aluminium, slab model of the (311) surface, roughly 11 Å in thickness, outermost Al sites occupied by In by PBEsol (remark: doubtful) -> work function φ 4.01 eV
NbPdS6Ta (Cm), neutral interstitial Ta (Ta_i), supercell of 27 atoms by r2SCAN+D3(BJ) -> density of states within about 0.4 eV of the Fermi energy 0.274 states/eV per atom
BC2N (Pmm2), neutral N-on-B antisite, 32-atom cell by PBEsol (remark: doubtful) -> largest single-site spin moment (m_max) 0.678 μ_B
GaInN2(1 0 0) slab (Pmn2_1), 5.1 Å thick layer by PET-OMat-S (machine-learned potential) -> surface energy 1.35 J m⁻²
cubic lutetium dihydride, neutral vacancy on the Lu sublattice (V_Lu), 24-atom cell, Lu-rich growth conditions by vdW-DF-C09 (remark: doubtful: it includes the strain energy of another functional's geometry) -> E_f 3.70 eV
CoNiPt(1 0 0) slab (P4/nmm), 6.6 Å thick layer by PBE (remark: doubtful: it includes the strain energy of another functional's geometry) -> surface energy 2.35 J m⁻²
L1₀-ordered AgAu by EAM (force field) -> volume 16.8 Å^3/atom
AsGa6P5 (Cm) by PBE -> a-axis lattice constant 13.16 angstrom, length of lattice vector b 3.915 angstrom, cell parameter along the c axis 11.13 angstrom
C2SiTi (P6_3mc), Nb replacing Ti (Nb_Ti), 1-in-8 replacement by PET-MAD-S 1.6 (machine-learned potential) -> substitution energy E_sub 0.56 eV
HfS4Ti(0 1 0) slab (Pc), 11.9 Å thick layer by PBE -> mean nearest-neighbor separation 2.403 angstrom, film thickness (nucleus to nucleus) 11.05 angstrom, minimum nearest-neighbour distance 2.256 angstrom
metallic rhodium, slab model of the (111) surface, roughly 11 Å in thickness, outermost Rh sites occupied by Ni by PW91 -> density of states within about 0.2 eV of the Fermi energy 1.787 states/eV per atom, spin polarisation near the Fermi level -24.66 %, largest single-site spin moment (m_max) 0.630 μ_B
Si3Ta2Ti3 (Ama2), Sc replacing Ta (Sc_Ta) (15-fold site), Sc doping level: 25% by PBEsol -> density of states within about 0.4 eV of the Fermi energy 0.649 states/eV per atom
Ba2K5Sb3(1 0 0) slab (I4/mmm), 11.6 Å thick layer by PBEsol -> E_vac − E_VBM 2.55 eV
C3GeSi8 (Pm) by PBEsol -> average C nearest-neighbor distance 1.565 angstrom, average Ge nearest-neighbor distance 1.987 angstrom
Cd6S5Te (P3m1) by PBEsol -> a-axis lattice constant 4.197 angstrom, cell parameter along the c axis 20.66 angstrom
Bi2GaO6Sc (R3) by MACE-MPA-0 (machine-learned potential) -> volume 13.5 Å^3/atom